Calculations on interstitial H near the interface of HfO2/SiO2 on Si(001) (model 2) (0.6 Å into the Si from interface 4, the lower (001) face of Si against SiO2, bonded to 1 O at charge +1, bonded to 1 Hf + 1 Si at charge -1) with HISS (remark: one site in one model; a metastable level in HSE06; its depth differs with its charge; the same calculation in HSE06 missed its lab check) yield a thermodynamic transition level ε(0/-1) relative to the Si valence band maximum of 0.40 eV.